Calculated properties

r2SCAN gives the (Al_Zr–Ta_Hf) defect complex in HfZrO4 (space group Pc, No. 7) (defect with net charge -2 in the polar orthorhombic polymorph, (001) planes occupied alternately by hafnium and zirconium) (remark: such values missed their lab check, which had only other elements) a Zr 3d EB(defective) − EB(pristine) in the initial-state picture for an atom 2.9 Å from the defect centre of -1.05 eV and a Zr 3d EB(defective) − EB(pristine) in the initial-state picture for an atom 4.5 Å from the defect centre of -0.52 eV.